crystal, system, method, remark, result
a-GaZnO (Ga:Zn = 1:2), "O vacancy holding one H (charge 0; as H on metal; the missing O was bonded to 1 Ga and 3 Zn; nearest metals Zn at 1.7 Å, Zn at 2.0 Å, Zn at 2.1 Å, Ga at 2.2 Å and Zn at 3.3 Å)", HSE06, not checked against measurements; a learned potential made the glass, energy relative to the mean of the two neighbouring charge states (positive if this form is never stable) 0.90 eV
bare wurtzite ZnO(10-10), "F atom (in F5Mo; bonded to Mo; F-Mo 1.85 Å; one of 2 alike) of reacted MoF6 (split into F5MoO (with O from the slab, on Zn) and F (on Zn)), coverage 0.75 per nm²", PBEsol ΔSCF on r2SCAN+rVV10 geometries, "not checked against measurements; other products may be lower; less sure, as electrons probably drifted into a level that the hole pulls down", core-level F 1s binding-energy shift (relative to F bonded to Mo in gaseous MoF6) -2.66 eV